Simulation summary

YPd2Si2 (space group I4/mmm, #139)
functional: r²SCAN + Boltzmann transport
remark: this method missed its lab check
phonon-limited electrical resistivity along a at 295 K: 20.8 micro-ohm cm
electron-phonon resistivity at 295 K along [001]: 8.59 micro-ohm cm
direction-averaged phonon-limited resistivity at 295 K: 14.1 micro-ohm cm

underdense amorphous InGaZnO4 of density 5.24 g/cm³, Zn atom (with a share of the trapped electrons; neighbours O at 1.91 and 2.03 Å; nearest metal Ga at 2.51 Å; 1.72 Å from the defect) at an O vacancy (charge 0; the missing O was bonded to 2 In, 1 Ga and 1 Zn; nearest metals Ga at 1.6 Å, Zn at 1.7 Å, In at 2.5 Å, In at 3.2 Å and Ga at 3.8 Å)
functional: r2SCAN
remark: such values missed their lab check; a learned potential made the glass
nuclear quadrupole coupling constant C_Q of ⁶⁷Zn: 40.2 MHz
quadrupole asymmetry parameter η: 0.52

O-deficient Si-doped monoclinic Hf0.5Zr0.5O2 (P21/c), 3.12% of cations replaced by Si and 1.56% of O sites vacant without charge compensation, zero stress, one Zr16Hf15SiO63 special quasirandom structure (SQS)
functional: PBEsol
remark: not checked against measurements
computed band gap (counting any defect levels): 0.69 eV

aqueous In–As oxidation reaction between Br2 and the InCl2(H2O)–AsH2 molecular cluster model of InAs, single-step oxidation in 1 M etchant, 3 extra water molecules treated explicitly
functional: LC-ωPBE-D3(BJ)/SMD//B3LYP-D4
remark: this method missed its lab check; the change with temperature is unreliable; rough, as its top isn't a saddle; the metal has fewer neighbors than in many solids, so may react far more easily than its film; the metal may hold too few waters; ωB97M-V's barriers on metals are below measured ones
log₁₀(k_TST/s⁻¹) per bond (80 °C, [etchant] = 1 M): 9.4

OH- and NH-terminated β-Si3N4(0001) (6.0 OH/nm², 6.0 NH/nm²), reaction N-H* + Hf(OiPr)4 → N-Hf(OiPr)3* + iPrOH (Hf(OiPr)4 = tetraisopropoxohafnium), A = 1.50 nm² per cell
functional: optB88-vdW//r²SCAN+rVV10
remark: r2SCAN+rVV10 missed its lab check on barriers; a lower path may exist; the slab has a lower form
ΔE‡ (from the adsorbed state): 1.16 eV
apparent barrier (transition state vs. separated reactants): -0.71 eV

RuAl (space group Pm-3m), antisite disorder, long-range order parameter 0.00, where 1 is ordered and 0 random
functional: r²SCAN on PBEsol geometries
remark: run without spin, though such a defect may be magnetic; a cell changed shape, which a film might not allow
estimated relative weight of Ru states in the Fermi-level PDOS: 98 %
estimated relative weight of Al states in the Fermi-level PDOS: 2 %

zinc-blende SiGe, (H_i–V_Si) defect complex, an ordered alloy, charge 0, spin 1/2, about Cs symmetry, nucleus: Si with 4 Ge at 2.40 to 2.41 Å, 6.08 Å from the atom with the most spin, mean of 2 alike
functional: PBEsol on HSE06 geometries
remark: the isotropic part lacks core polarization
isotropic hyperfine interaction with the ²⁹Si nucleus: -13.0 MHz
A_dip(²⁹Si) (A∥ = A_iso + 2A_dip): -2.28 MHz

Al(CH3CH(CH2)CH3)3 adsorbed on Al-terminated θ-CuAl2(001) precovered with 1.6 acac per nm², 1.83 nm² cell, acac: acetylacetonate
functional: optB88-vdW//rev-vdW-DF2
remark: the same calculation in rev-vdW-DF2 missed its lab check on clean surfaces
adsorption energy E_ads (negative = bound): -1.20 eV

gaseous SeCl3, name: selenium trichloride
functional: r²SCAN-D4//ωB97X-D3(BJ)
remark: not checked against measurements
VIE: 9.37 eV
adiabatic ionization energy (AIE): 8.25 eV
vertical electron affinity EA_v: 2.76 eV
negative-ion vertical detachment energy: 3.89 eV

neutral Co atom interacting with a neutral Hf atom in vacuum, lowest electronic state found, relative to the separated-atom limit
functional: scalar-relativistic ωB97M-V
remark: not checked against measurements
potential energy of interaction with the atoms 0.7 Å apart: 679.2 eV
potential energy of interaction with the atoms 0.8 Å apart: 373.8 eV
potential energy of interaction with the atoms 0.9 Å apart: 212.1 eV

AlMe3 adsorbed on bare Nb(110), molecular adsorbate, areal density 0.81 nm⁻²
functional: rev-vdW-DF2
remark: the same calculation in r2SCAN+rVV10 missed its lab check; counts from the monomer, though the vapour can be largely dimers; at best metastable, as a reacted form is lower in r2SCAN+rVV10
adsorption energy (negative if bound): -1.90 eV

gas-phase dissociative ionization e⁻ + Si(iPr)F3 → Si(iPr)F2 + F⁺ + 2 e⁻
functional: ωB97M-V//ωB97X-D3(BJ)
remark: not checked against measurements
thermodynamic threshold energy at 0 K: 24.46 eV

Co-substituted m-phase ZrO2 (P21/c) with a Co cation fraction of 3.12% and a compensating O-vacancy fraction of 1.56%, zero stress, one Zr31CoO63 special quasirandom structure (SQS)
functional: r²SCAN+rVV10
mean net Bader charge of Co: 1.37 e
mean net Bader charge of Zr: 2.68 e
mean net Bader charge of O: -1.34 e

zinc-blende-type GaN alloyed with Zn and Nb at cation fractions of 8.33% and 4.17%, respectively, zero stress, one Ga42Zn4Nb2N48 special quasirandom structure (SQS)
functional: r²SCAN+rVV10
remark: not checked against measurements
energy relative to the wurtzite phase: 48.9 meV per formula unit

the gas-phase dissociation Mo(iPrCp)H2⁻ → Mo(iPrCp)H⁻ + H
functional: ωB97M-V//ωB97X-D3(BJ)
remark: not checked against measurements; a ground state's spin is unsure
D(0 K): 3.11 eV

clean C54-TiSi2(001), surface Ti atom (bonded to 7 Si, and to O of the adsorbate; 0.1 Å above the adsorbate-free surface's top heavy atom; one of 2 alike) beside intact adsorbed RuO4, 0.64 nm⁻² coverage
functional: PBEsol ΔSCF on r²SCAN+rVV10 geometries
remark: its lab check passed, but had no case like this; the thin slab distorts; the surface is metastable, as it has a lower form; partly dissociated, with a bond stretched by over 18%; its calibration, in a metal, may not carry over; at best metastable, as a reacted form is lower; a bond of the surface opens
Ti 2p3/2 core-level binding energy relative to EF (calibrated against one experimental peak): 454.11 eV

La-doped, O-deficient Pca2_1 HfO2 with La on 6.25% of cation sites and O vacancies on 1.56% (charge-compensating) plus 1.56% (uncompensated) of the O sites, zero stress, one Hf30La2O62 special quasirandom structure (SQS)
functional: r2SCAN
remark: not checked against measurements
lattice constant a: 5.274 angstrom
b lattice parameter: 5.050 angstrom
unit-cell parameter c: 5.099 angstrom

amorphous Al2O3 film on amorphous In3GaZn2O8, Al atom (bonded to 4 O at 1.74 to 1.85 Å; 2.4 Å from the defect's centre; 5.0 Å into the amorphous Al2O3 from the interface) at an O vacancy with added N (charge 0; spin moment 1 μB; 5.3 Å into the amorphous Al2O3 from the interface) in a stack
functional: HSE06 ΔSCF
remark: atoms' shifts narrowly missed their lab check; one small model of the interface; the mean of any spin-split line; the frozen core made Al's shifts 12% off in test molecules
Al 2p chemical shift relative to the same atom in the absence of the defect: 0.08 eV

amorphous In-Ga-Zn oxide (In:Ga:Zn = 1:1:4), O atom (neighbours Ga at 1.79 Å (which has 4 O), Zn at 1.93 Å (4 O), Zn at 1.94 Å (4 O); 3.59 Å from the defect) at an O vacancy (charge +2; the missing O was bonded to 1 In, 1 Ga and 2 Zn; nearest metals Ga at 2.0 Å, Zn at 2.1 Å, Zn at 2.6 Å, In at 2.7 Å and Zn at 3.2 Å), 1 eV broadening, energy scale calibrated to ZnO's measured peak
functional: r²SCAN with a full core hole
remark: such values missed their lab check; a learned potential made the glass; includes a lasting rearrangement of the glass
O K-edge absorption threshold (taken at a cross-section of 0.25 Mb): 532.08 eV
O K-edge XAS centroid (528–548 eV): 538.69 eV
position of the 1st of 3 absorption peaks at the O K edge: 533.6 eV
energy position of oxygen K-edge XANES peak 2 of 3: 537.6 eV
position of the 3rd of 3 oxygen K-edge X-ray absorption peaks: 542.9 eV

CaMgPb (space group Pnma), r2SCAN structure, axes b < a < c
functional: r²SCAN with spin–orbit coupling + Boltzmann transport with a constant relaxation time
remark: the same calculation in r2SCAN missed its lab check on Hall coefficients for a constant mean free path; its Fermi surface is small, so slight doping could change this greatly
295 K ordinary Hall coeff. (low field, B along a, − for electrons, + for holes): 21.7 ×10⁻¹⁰ m³/C
low-field Hall coefficient R0 for H ∥ b at T = 295 K: 63.2 ×10⁻¹⁰ m³/C
low-field ordinary Hall coefficient RH at 295 K for B ∥ c: 61.2 ×10⁻¹⁰ m³/C
direction-averaged initial slope dρ_H/dB of the ordinary Hall resistivity at 295 K (negative if electron-like): 48.7 ×10⁻¹⁰ m³/C

a shorted capacitor of tetragonal (P4mm) BaTiO3 (001) between Co-ended CoAl(001) electrodes, 16 cation planes thick, ending in TiO2 below and BaO above, CsCl-type CoAl strained to fit the film, abrupt single-domain model, polarized toward the top interface, at the interface that the polarization points away from
functional: r²SCAN+rVV10
remark: not checked against measurements
height of the first electrode layer above the film's outermost cations: 1.95 angstrom
buckling Δz of the first electrode plane: 0.00 angstrom
net charge of the nearer electrode half by Bader partitioning, normalised to interface area: 1.69 e/nm²
average net charge on the film's outermost oxygen atoms from Bader analysis: -1.21 e
signed distance from the film's outermost cation plane to its outermost oxygen atom (outward positive): 0.08 angstrom

(101) surface of α-cristobalite SiO2 with a single-silanol density of 4.9 nm⁻², N atom (in C7H20HfN3; bonded to H, C and Hf; accepting an H bond from O) of the adsorbed product of the step O-Hf(NEtMe)3* + MeNH2 → O-Hf(NHMe)(NEtMe)2* + HNEtMe (earlier: Hf(NEtMe)4 binds at O-H and loses NEtMe as HNEtMe), 0.61 nm⁻² coverage
functional: r²SCAN ΔSCF on r²SCAN+rVV10 geometries
remark: not checked against measurements; the product may have lower forms
core-level N 1s binding-energy shift (relative to N bonded to 2 H and C in gaseous MeNH2): -1.79 eV
initial-state part of the N 1s shift (relative to N bonded to 2 H and C in gaseous MeNH2): 0.28 eV
final-state (screening) part of the N 1s shift (relative to N bonded to 2 H and C in gaseous MeNH2): -2.07 eV

the gas-phase dissociative ionization e⁻ + AlMe(acac) → Al(acac)⁺ + CH3 + 2 e⁻, acac: acetylacetonato
functional: B2GP-PLYP-D3(BJ)//ωB97X-D3(BJ)
remark: not checked against measurements
thermodynamic threshold energy at 0 K: 8.57 eV

F_O in amorphous In-Ga-Zn-O (In:Ga:Zn = 2:3:1), oxygen position formerly bound to gallium (1.83 Å) and indium (2.01, 2.33 Å), electron chemical potential at the CBM, atomic references ½F2 and ½O2
functional: HSE06
remark: a learned potential made the glass; not checked against measurements; one site in one model; the ion has left its site, so it's more like an interstitial near a neutral vacancy
defect formation energy E^f[X^q] for q = -1: -0.63 eV